Simulation summary

1. glassy Ge38Sb14Te48: r²SCAN with HSE06's shift (remark: a learned potential made the glass) n(1550 nm) 5.098
2. amorphous Ge13S61Se26: r²SCAN with HSE06's shift (remark: a learned potential made the glass) n(1550 nm) 2.169
3. amorphous Ge38S47Te15: r²SCAN with HSE06's shift (remark: a learned potential made the glass) n(1550 nm) 2.753
4. glassy Ge32Si18Te50: r²SCAN with HSE06's shift (remark: a learned potential made the glass) n(1550 nm) 4.031